{"formula": "silylated alpha-cristobalite SiO2 (101) surface, 2.4 O-SiMe3 and 2.4 OH per square nanometer", "case": "etch step (*O)Si(CH3)3 + HF(g) + H2O(g) → (*O)SiF(CH3)2 + CH4(g) + H2O(g) (HF replacing CH3, with H2O as the proton's relay), 1.63 nm² surface cell", "xc": "ωB97M-V//r2SCAN+rVV10 with a CCSD(T) cluster correction", "remark": "r2SCAN+rVV10 missed its lab check on barriers; a higher saddle may lie on the way", "intrinsic barrier from the adsorbed state [eV]": 2.68, "saddle-point energy relative to the separated reactants [eV]": 1.38, "reverse reaction barrier with the products still adsorbed [eV]": 3.72}
{"formula": "(100) germanium with a 2×1 dimer reconstruction and every dimer atom singly H-terminated", "case": "etch step (*Ge)2(*GeH)Ge(OH) + H2O(g) + NH3(g) → (*Ge)2Ge(OH)2 + *GeH2 + NH3(g) (H2O breaking the Ge-Ge dimer bond, with NH3 as the proton's relay), 1.28 nm² surface cell", "xc": "HSE06-D3(BJ)//r2SCAN+rVV10 with a ωB97M-V cluster correction", "remark": "r2SCAN+rVV10 missed its lab check on barriers; a higher saddle may lie on the way; other bonds change too; the saddle covers only part of the step", "ΔE‡ relative to the adsorbed reactants [eV]": 1.10, "saddle-point energy relative to the separated-reactant asymptote [eV]": 0.19, "E(TS) − E(adsorbed products) [eV]": 0.92}